1. MgZnTe2 (space group I-42d): HSE06+D3 ΔHf -0.7 eV atom⁻¹